- Si2ON2 in Cmc21, Si-site Ba: r²SCAN distance from the Ba atom to its nearest neighbour, O (charge 0) 2.26 Å, displacement of the Ba atom from the lattice site (charge 0) 2.37 Å, distance from the Ba atom to its nearest neighbour, O (charge -1) 2.29 Å, displacement of the Ba atom from the lattice site (charge -1) 2.24 Å, distance from the Ba atom to its nearest neighbour, O (charge -2) 2.33 Å, displacement of the Ba atom from the lattice site (charge -2) 1.46 Å
- ZnInGaO4 in R3m, Ba on Ga's site: r²SCAN distance from the Ba atom to its nearest neighbour, O (charge 0) 2.31 Å, displacement of the Ba atom from the lattice site (charge 0) 0.09 Å, distance from the Ba atom to its nearest neighbour, O (charge -1) 2.39 Å, displacement of the Ba atom from the lattice site (charge -1) 0.49 Å
- polar orthorhombic HfO2 in Pca21, Hf-site Ba: HSE06 distance from the Ba atom to its nearest neighbour, O (charge 0) 2.33 Å, displacement of the Ba atom from the lattice site (charge 0) 0.21 Å, distance from the Ba atom to its nearest neighbour, O (charge -1) 2.33 Å, displacement of the Ba atom from the lattice site (charge -1) 0.24 Å, distance from the Ba atom to its nearest neighbour, O (charge -2) 2.31 Å, displacement of the Ba atom from the lattice site (charge -2) 0.16 Å
- cubic Y2O3, Y-site Ba, on the 8a site with 6 O neighbours at a mean 2.28 Å: r²SCAN distance from the Ba atom to its nearest neighbour, O (charge 0) 2.55 Å, displacement of the Ba atom from the lattice site (charge 0) 0.06 Å